Computed values

a single Hf adatom on bare β-Mo2N(001) by r2SCAN+rVV10 (remark: this method missed its lab check on metal adatoms; the slab's magnetism may be an artefact) -> adsorption energy from the free atom (negative if bound) -5.786 eV
a single Ag adatom on Cu(111) under 1.5% of biaxial tension by RPBE (remark: the same calculation in r2SCAN+rVV10 missed its lab check on metal adatoms) -> adsorption energy from the free atom (negative if bound) -1.823 eV
single F adatom on bare rutile TiO2(110) by rev-vdW-DF2 (remark: not checked against measurements; depends on the slab's thickness) -> adsorption energy from the free atom (negative if bound) -2.918 eV
a single Ta adatom on Ni(111) under 1.5% of biaxial tension by r2SCAN+rVV10 (remark: this method missed its lab check on metal adatoms) -> adsorption energy from the free atom (negative if bound) -6.564 eV